According to r²SCAN molecular dynamics, the recoil ejection of H from the surface of OH-bearing amorphous HfO2 with 6.7 OH per nm² (outermost H atom with 1 H-O bond to the surface, 6.176 eV recoil along the outward surface normal, 1.19 nm² cell, 0 K, single trajectory) (remark: a learned potential made the glass) has a magnetic moment within the H's atomic spheres (at 1.64 fs) of 0.00 μB, a magnetic moment within the H's atomic spheres (at 3.75 fs) of 0.00 μB, a magnetic moment within the H's atomic spheres (at 7.9 fs) of 0.31 μB and a magnetic moment within the H's atomic spheres (at 17.21 fs) of 0.38 μB.